Computed values

| Formula | Space group | Case | Functional | Remark | Result |
|---|---|---|---|---|---|
| AgTlS | No. 129 | - | rev-vdW-DF2 | - | K0 36 GPa |
| sinoite (Si2N2O) | - | +1.12% shear strain between [001] and [100] | DFT (PBEsol) | without LO-TO splitting | highest phonon wavenumber at q = 0 (without LO–TO splitting) 1053 cm⁻¹ |